DFT results

- RhGa3 (P42/mnm, no. 136): DFT-r2SCAN calculated energy gap 0.00 eV
- YHfONS (P3m1, no. 156): DFT-r2SCAN calculated energy gap 2.16 eV